* substitutional Nb–S vacancy complex, with Nb at the Mo site, in freestanding monolayer 2H-MoS$_{2}$: HSE06 (remark: not checked against measurements) binding energy of the complex for neutral pair from neutral constituents (energy released on pairing) 0.30 eV